Compound, Symmetry, Case, Functional, Result
Li2Zr3N4, R-3m, spin-orbit: if heavy, r2SCAN meta-GGA, "r2SCAN resistivity of a square wire of width 8 nm at room temperature, including any spin-orbit correction 68.8 uOhm cm"
MgCu2-type BaPd2, -, spin-orbit: if heavy, r2SCAN meta-GGA, "r2SCAN resistivity of a square wire of width 8 nm at room temperature, including any spin-orbit correction 99.7 uOhm cm"
TiVTc2, Fm-3m, spin-orbit: if heavy, r2SCAN meta-GGA, "r2SCAN resistivity of a square wire of width 8 nm at room temperature, including any spin-orbit correction 18.2 uOhm cm"
ThCr2Si2-type ScCo2Si2, -, spin-orbit: if heavy, r2SCAN meta-GGA, "r2SCAN resistivity of a square wire of width 8 nm at room temperature, including any spin-orbit correction 19.1 uOhm cm"
Ti3B4N, R-3m, spin-orbit: if heavy, r2SCAN meta-GGA, "r2SCAN resistivity of a square wire of width 8 nm at room temperature, including any spin-orbit correction 31.7 uOhm cm"
YZr5N4, C2/m, -, r2SCAN meta-GGA, "r2SCAN resistivity of a square wire of width 8 nm at room temperature, including any spin-orbit correction 39.0 uOhm cm; Drude relaxation time at room temperature (r2SCAN, with any spin-orbit correction) 9.5 fs; r2SCAN Ziman electron-phonon resistivity at 77 K, SOC-corrected where applicable 5.27 uOhm cm; Drude plasma energy at the r2SCAN level, with any correction for the spin-orbit interaction 3.14 eV; temperature coefficient of the phonon-limited resistivity at room temperature (r2SCAN, with any spin-orbit correction) 0.420 % per K; ratio of the largest to the smallest principal resistivity 3.68"
La2Zn3Ga5, P-4m2, spin-orbit: if heavy, r2SCAN meta-GGA, "r2SCAN resistivity of a square wire of width 8 nm at room temperature, including any spin-orbit correction 47.0 uOhm cm"
Y2NiS, Cmcm, -, r2SCAN meta-GGA, "r2SCAN resistivity of a square wire of width 8 nm at room temperature, including any spin-orbit correction 48.8 uOhm cm; Drude relaxation time at room temperature (r2SCAN, with any spin-orbit correction) 8.9 fs; r2SCAN Ziman electron-phonon resistivity at 77 K, SOC-corrected where applicable 10.43 uOhm cm; Drude plasma energy at the r2SCAN level, with any correction for the spin-orbit interaction 3.06 eV; temperature coefficient of the phonon-limited resistivity at room temperature (r2SCAN, with any spin-orbit correction) 0.355 % per K; r2SCAN electrical resistivity anisotropy ratio (max/min, including any SOC correction) 6.85"
CuAl3Se, P-3m1, spin-orbit: if heavy, r2SCAN meta-GGA, "r2SCAN resistivity of a square wire of width 8 nm at room temperature, including any spin-orbit correction 30.2 uOhm cm"
Sc3Zr2N4, R-3m, -, r2SCAN meta-GGA, "r2SCAN resistivity of a square wire of width 8 nm at room temperature, including any spin-orbit correction 36.6 uOhm cm; Drude relaxation time at room temperature (r2SCAN, with any spin-orbit correction) 11.7 fs; Ziman resistivity ρ_e-ph at T = 77 K 2.15 uOhm cm; Drude plasma energy at the r2SCAN level, with any correction for the spin-orbit interaction 3.53 eV; temperature coefficient of the phonon-limited resistivity at room temperature (r2SCAN, with any spin-orbit correction) 0.451 % per K; r2SCAN electrical resistivity anisotropy ratio (max/min, including any SOC correction) 6.26"
Rh4Be3Al, Im-3m, spin-orbit: if heavy, r2SCAN meta-GGA, "r2SCAN resistivity of a square wire of width 8 nm at room temperature, including any spin-orbit correction 12.9 uOhm cm"
Sc4As3Se, Cmmm, -, r2SCAN meta-GGA, "r2SCAN resistivity of a square wire of width 8 nm at room temperature, including any spin-orbit correction 32.3 uOhm cm; Drude relaxation time at room temperature (r2SCAN, with any spin-orbit correction) 20.3 fs; r2SCAN Ziman electron-phonon resistivity at 77 K, SOC-corrected where applicable 1.69 uOhm cm; Drude plasma energy at the r2SCAN level, with any correction for the spin-orbit interaction 3.83 eV; temperature coefficient of the phonon-limited resistivity at room temperature (r2SCAN, with any spin-orbit correction) 0.386 % per K; r2SCAN electrical resistivity anisotropy ratio (max/min, including any SOC correction) 1.02"
zirconium silicon selenide, P4/nmm, spin-orbit: if heavy, r2SCAN meta-GGA, "r2SCAN resistivity of a square wire of width 8 nm at room temperature, including any spin-orbit correction 89.5 uOhm cm"
BaMo2O6, Fm-3m, spin-orbit: if heavy, r2SCAN meta-GGA, "r2SCAN resistivity of a square wire of width 8 nm at room temperature, including any spin-orbit correction 19.1 uOhm cm"
skutterudite-type nickel triphosphide, -, spin-orbit: if heavy, r2SCAN meta-GGA, "r2SCAN resistivity of a square wire of width 8 nm at room temperature, including any spin-orbit correction 87.1 uOhm cm"
ScZr2B2N2, R-3m, spin-orbit: if heavy, r2SCAN meta-GGA, "r2SCAN resistivity of a square wire of width 8 nm at room temperature, including any spin-orbit correction 29.5 uOhm cm"